Simulation summary

Within r2SCAN, Ga2Mg [P6_3/mmc] is found to have a states at the Fermi level of 0.23 per eV per atom.
CuMnP2Se6 [C2] was studied in r²SCAN+rVV10, where its log moment slope with log volume equals 0.39 and its hydrostatic bulk modulus equals 23.3 GPa.
Within r²SCAN+rVV10, AuBa4ClI2 [P2/m] is found to have a nearest neighbours (Ba–Au) of 3.15 Å, a nearest neighbours (Ba–Cl) of 3.22 Å and a nearest neighbours (Ba–I) of 3.55 Å.
Within r²SCAN+U+rVV10, CsCuCoBr5 [P-1] is found to have a volume of 29.3 Å³/atom.
Within r²SCAN+rVV10, C15H16ClNO2S [P-1] is found to have an electrons per atom (filled shells, C 2p) of 2.9, a band centre from the valence band top (filled shells, C 2p) of -4.38 eV, an electrons per atom (filled shells, H 1s) of 0.7, a band centre from the valence band top (filled shells, H 1s) of -5.07 eV, an electrons per atom (filled shells, O 2p) of 4.8 and a band centre from the valence band top (filled shells, O 2p) of -3.51 eV.
Ag4AlAu7 [P-3m1] was studied in r2SCAN, where its mean Bader charge (Ag) equals 0.16 e, its mean Bader charge (Au) equals -0.35 e and its mean Bader charge (Al) equals 1.80 e.
Y2AsO [R-3m] was studied in r2SCAN, where its colour CIELAB (L*) equals 61, its colour CIELAB (a*) equals 4, its colour CIELAB (b*) equals 0.00 and its colour CIELAB (C*) equals 4.
Sb-121 Mossbauer data on MnO4Sb [Cm] was studied in r2SCAN, where its mean isomer shift against InSb equals 7.94 mm/s.
NiS4V2 [C2/m] was studied in HSE06, where its hole mass in the heaviest direction equals 1.4 m_e, its hole density of states mass equals 0.62 m_e and its effective density of valence states at 300 K equals 1.2e+19 per cm³.
Within r2SCAN, Co4Ge4Sn2Y [I-42m] is found to have an electrons per atom (filled shells, Sn 5p) of 2.6, a band centre from the Fermi level (filled shells, Sn 5p) of -4.24 eV, an electrons per atom (filled shells, Ge 4s) of 1.5, a band centre from the Fermi level (filled shells, Ge 4s) of -9.23 eV, an electrons per atom (filled shells, Ge 4p) of 2.8 and a band centre from the Fermi level (filled shells, Ge 4p) of -3.92 eV.
AsGeLaRu2 [I4mm] was studied in r2SCAN, where its wavelength (dip in reflectance) equals 400 nm and its reflectance (dip in reflectance) equals 38 %.
Mg30O32VY [P4/mmm] was studied in r²SCAN+U, where its mean Bader basin volume (Y) equals 11.1 Å³, its mean Bader basin volume (Mg) equals 4.6 Å³, its mean Bader basin volume (V) equals 9.6 Å³ and its mean Bader basin volume (O) equals 14.4 Å³.
Within r²SCAN with spin–orbit coupling, C2F4O4P4S4 [P2/c] is found to have a valence spin splitting of 0.00 meV, a valence spin splitting coefficient α of 0.00 eV Å, a conduction spin splitting of 0.00 meV and a conduction spin splitting coefficient α of 0.00 eV Å.
Within r2SCAN, CdCsF6Sc [Imma] is found to have a mean Bader basin volume (Cs) of 41.9 Å³, a mean Bader basin volume (Cd) of 14.5 Å³, a mean Bader basin volume (Sc) of 8.0 Å³ and a mean Bader basin volume (F) of 16.9 Å³.
Within r²SCAN+U, Mn2O3F [Imma] is found to have a nearest neighbours (Mn–O) of 1.87 Å and a nearest neighbours (Mn–F) of 1.94 Å.
Within r2SCAN, ordered Mg0.5Hg0.5S [R-3m] (remark: elastically unstable) is found to have an elastic constant (C11) of 60.0 GPa, an elastic constant (C12) of 25.6 GPa, an elastic constant (C13) of 30.8 GPa, an elastic constant (C33) of 207 GPa, an elastic constant (C44) of -1.5 GPa and an elastic constant (C14) of 5.6 GPa.